Calculated properties

Ni$_5$Pt$_3$Si$_8$ (Cm); PBE; density of states within about 0.4 eV of the Fermi level 0.308 states/eV per atom